Compound; Symmetry; Functional; Lattice thermal conductivity at 300 K from the Slack model [W/m-K]; experimental value
B8Ba3S16Sr; P422; Slack's formula on r2SCAN's elastic constants; 1.6; -
polar orthorhombic zirconium dioxide; -; Slack's formula on r2SCAN's elastic constants; 16.3; ZrO2 (phase not stated): thermal conductivity = 2 W/(m K) (273 to 1473 K)
AsCaNa; F-43m; Slack's formula on r2SCAN's elastic constants; 11.8; -
CsPbSb; Imm2; Slack's formula on r2SCAN+rVV10's elastic constants; 1.1; -
As4Ca3Cu2Mg2; P-3m1; Slack's formula on r2SCAN+rVV10's elastic constants; 11.2; -
P2Si3; C2/m; Slack's formula on r2SCAN's elastic constants; 2.3; -
beta-platinum(IV) oxide; -; Slack's formula on r2SCAN's elastic constants; 11.6; -
Cs3SbTe3; R3m; Slack's formula on r2SCAN+rVV10's elastic constants; 0.9; -
Tl4Al3Ge3O12Cl; P-43n; Slack's formula on r2SCAN's elastic constants; 0.6; -
α-gallium germanium telluride; -; Slack's formula on r2SCAN+rVV10's elastic constants; 3.7; -